Calculated properties

r2SCAN+rVV10 gives AgMgSiTe3 in P-31m a V/N of 27.3 A^3/atom.
HSE06 predicts that the sodium zinc aluminum telluride NaZn<sub>6</sub>Al<sub>17</sub>Te<sub>32</sub> in P-4 has a calculated electronic band gap E<sub>g</sub> with SOC included of 2.20 eV, a density ρ of 4.66 g/cm3 and a formation energy with respect to competing phases of 13 meV/atom.
r²SCAN gives Bi2Sc4N3 in P-3m1 a V/N of 17.2 A^3/atom.
r²SCAN predicts that TiNbAl5Si in P4/mmm has a density ρ of 4.12 g/cm3, a formation energy with respect to competing phases of 22 meV/atom, an E<sub>coh</sub> of 4.65 eV per atom and a DOS at the Fermi level of 0.33 per eV per atom.
r2SCAN+U gives La2Mo2O9 in P-1 a bulk modulus B<sub>0</sub> of 95 GPa.
r²SCAN gives As<sub>2</sub>Te<sub>2</sub>Se in R-3m a conduction-band density of states effective mass of 0.17 m0, a hole density-of-states effective mass of 0.57 m0, an average effective mass of holes with the r²SCAN functional of 0.27 m0, a smallest splitting between the lowest and next conduction bands near the conduction band minimum of 0.20 eV, an effective electron mass m<sub>n</sub>* in the direction of lowest mass of 0.10 m0 and an electron effective mass in the heaviest direction of 0.28 m0.
r²SCAN predicts that La<sub>6</sub>ThUO<sub>8</sub>Te<sub>5</sub> in I4mm has a formation energy from the elements of -3.11 eV per atom.
r²SCAN predicts that barium orthogermanate in C2/m has a formation energy from the elements of -2.69 eV per atom.
HSE06 gives SrAl2Te4 in P4/nbm a calculated band gap of 2.16 eV.
r²SCAN predicts that the (10-1) surface of K2InGaSeS3 in C2/c (remark: perhaps lowered by a distortion) has a specific surface energy of 0.39 J m-2.
r²SCAN predicts that La2CdAs4 in P21 has a shear elastic modulus of 38 GPa and an E of 94 GPa.
r²SCAN gives an intermetallic Ta<sub>2</sub>Ir<sub>5</sub>Pd(001) slab in P4/mmm a specific surface energy of 3.13 J m-2.
r²SCAN gives an intermetallic ThGa<sub>3</sub>(10-10) slab in P6<sub>3</sub>/mmc a specific surface energy of 1.19 J m-2.
the study of a defect (r2SCAN, against HSE06's band edges) predicts that a Cl interstitial in indium titanium oxide In<sub>2</sub>Ti<sub>2</sub>O<sub>7</sub> in C2/m has a ΔH<sub>f</sub> of the defect at E<sub>F</sub> = E<sub>VBM</sub> + E<sub>g</sub>/2 in its most favorable growth limit of 2.58 eV and a mid-gap formation enthalpy ΔH<sub>f</sub> of the Cl interstitial (Δμ_Cl = 0 relative to the element) of 1.38 eV.
r2SCAN+rVV10 predicts that intermetallic LaCuBi<sub>2</sub> in P4/nmm has a calculated band gap of 0.00 eV.
HSE06 (on a learned potential's structures, which DFT didn't relax again where its forces were small, with any size correction from that potential's own relaxations, and in HSE06's lattice) gives the zinc nickel oxide Zn<sub>2</sub>Ni<sub>11</sub>O<sub>13</sub> in Immm (remark: here with no correction for the supercell's size) a V_O hopping barrier E<sub>mig</sub> for the easiest percolating pathway at the HSE06 level of 2.09 eV.
r²SCAN predicts that the cesium palladium aluminum sulfide CsPd<sub>5</sub>AlS<sub>2</sub> in P4/mmm has a magnetic moment per atom of 0.00 μ_B/atom.
r²SCAN predicts that BaAg2O4 in I41/a (elements: metals) has an energy cost of the most favourable interchange of two atoms of different species of 4.55 eV.
r2SCANh predicts that Cu<sub>16</sub>Cd<sub>7</sub>PdSi<sub>8</sub>Te<sub>8</sub>S<sub>24</sub> in Cm has a formation energy from the elements of -0.53 eV per atom.
r²SCAN gives KHf2Ti3C4O2 in P-3m1 a density ρ of 7.28 g/cm3, a formation energy with respect to competing phases of 34 meV/atom, an E<sub>coh</sub> of 6.92 eV per atom and a DOS at the Fermi level of 0.09 per eV per atom.
r2SCAN+rVV10 gives a Li<sub>4</sub>HgCdSn<sub>2</sub>S<sub>8</sub>(100) slab in Pm an E<sub>vac</sub> − E<sub>CBM</sub> (semilocal DFT) of 4.07 eV and an ionization potential (semilocal DFT) of 6.23 eV.
HSE06 gives CsZn4Ga5Se12 in P1 a calculated direct band gap of 2.53 eV and a calculated electronic band gap E<sub>g</sub> with SOC included of 2.41 eV.
r2SCAN+U predicts that a neutral Fe vacancy in magnesium iron oxide MgFeO<sub>2</sub> in Pmma (Fe-rich limit) has a formation enthalpy of 0.75 eV.
r²SCAN predicts that Sr<sub>2</sub>BiCuTi<sub>2</sub>O<sub>9</sub> in Cc has a V/N of 11.9 A^3/atom.
r²SCAN predicts that the barium scandium oxide Ba<sub>3</sub>Sc<sub>4</sub>O<sub>9</sub> in R-3 has a shear elastic modulus of 67 GPa and an E of 172 GPa.
r2SCANh predicts that the magnesium aluminum selenide MgAl<sub>2</sub>Se<sub>4</sub> in R-3m has a formation energy from the elements of -1.18 eV per atom.
r²SCAN predicts that TiGe<sub>3</sub>O<sub>8</sub> in C2/m has a shear elastic modulus of 139 GPa and an E of 352 GPa.
r2SCAN+rVV10 gives Ca<sub>7</sub>AgCu<sub>6</sub>O<sub>12</sub>Cl<sub>4</sub> in P1 a V/N of 13.6 A^3/atom.
HSE06 predicts that GdMnSc<sub>22</sub>Te<sub>12</sub>Se<sub>24</sub> in Pmm2 has a calculated band gap of 0.09 eV.
r²SCAN predicts that La<sub>23</sub>TcO<sub>25</sub>(O<sub>2</sub>)<sub>11</sub>F in Pm has a formation energy from the elements of -3.05 eV per atom.
HSE06 predicts that Mn<sub>5</sub>Ge<sub>4</sub>O<sub>18</sub> in P-42<sub>1</sub>m has a calculated band gap of 1.89 eV.
r²SCAN predicts that La3Ru2Cu in Pnma has a density ρ of 8.18 g/cm3, a formation energy with respect to competing phases of 59 meV/atom, an E<sub>coh</sub> of 4.91 eV per atom and a DOS at the Fermi level of 0.46 per eV per atom.